Within rev-vdW-DF2//r2SCAN+rVV10, the reaction Ni(HCOO)* + Cl* → Ni vacancy + NiCl(HCOO)(g) at a top Ni atom (originally bonded to 5 Cl) on NiCl2(10-14) (1.44 nm² cell) (remark: not checked against measurements) is found to have an energy cost of releasing the etch product from the surface into the gas phase of 2.69 eV.